Computed values

rhombohedral Y8GeAs4S3 (#166); DFT-r2SCAN; nearest-neighbour bond length d(Y–Ge): 2.85 Å; nearest-neighbour bond length d(Y–As): 2.86 Å; nearest-neighbour bond length d(Y–S): 2.87 Å
monoclinic copper gold fluoride (Cu2AuF6) (#15); DFT-r2SCAN; size of the spin moment per copper atom with spin-orbit interaction included: 0.69 μB; size of the spin moment per gold atom with spin-orbit interaction included: 0.49 μB
hexagonal zirconium chromium silicide (Zr6CrSi2) (#189); DFT-r2SCAN; intraband plasma frequency: 1.98 eV; square root of the mean-square Fermi velocity: 1.95 ×10⁵ m/s; interconnect figure of merit ρλ: 26.3 ×10⁻¹⁶ Ω m²; lowest plasma frequency ω_p: 1.81 eV; ω_p,max: 2.28 eV; resistivity–mean free path product along the best axis: 20.2 ×10⁻¹⁶ Ω m²
orthorhombic intermetallic TiV4Ga (#65); DFT-r2SCAN; highest spin moment in any atom-centred sphere: 1.35 μB
Co2GeTa4Se12 (C2/m); r2SCAN+rVV10; average QTAIM atomic volume of Co: 11.1 Å³; average QTAIM atomic volume of Ge: 20.3 Å³; average QTAIM atomic volume of Ta: 13.1 Å³; average QTAIM atomic volume of Se: 26.7 Å³
triclinic ordered Ge0.1875Si0.8125 (#1); DFT-r2SCAN; energy above the convex hull: 5 meV atom⁻¹; atomization energy per atom: 4.52 eV/atom; density: 2.94 g/cc
orthorhombic intermetallic YNiAl2 (#65); DFT-r2SCAN; imaginary dielectric function ε_2 (interband only) at 0.5 eV: 35; imaginary dielectric function ε_2 (interband only) at 0.75 eV: 27; imaginary dielectric function ε_2 (interband only) at 1 eV: 26; imaginary dielectric function ε_2 (interband only) at 1.25 eV: 20; imaginary dielectric function ε_2 (interband only) at 1.5 eV: 16; imaginary dielectric function ε_2 (interband only) at 2 eV: 11
orthorhombic lutetium zirconium oxide (Lu2ZrO5) (#63); DFT-HSE06; theoretical smallest direct band-gap energy E_g,dir: 5.97 eV; theoretical energy gap including spin-orbit interaction: 5.78 eV; theoretical E_g^dir (with SOC): 5.94 eV
tetragonal HfSiTe (#129); r2SCAN+rVV10; R(450 nm): 41 %; R(550 nm): 35 %; R(633 nm): 36 %; R(650 nm): 36 %
orthorhombic scandium rhodium nitride (Sc3RhN) (#63); DFT-r2SCAN; imaginary dielectric function ε_2 (interband only) at 3 eV: 12; imaginary dielectric function ε_2 (interband only) at 5 eV: 8.0
Ce4MnBr5 (C2/m); r2SCAN+rVV10; 4p orbital population per Br atom (occupied states): 5.3; occupied Br 4p band center relative to the valence band maximum: -5.12 eV
CaBiInCl6 (P-31c); r2SCAN+rVV10; electron effective mass: 1.50 m0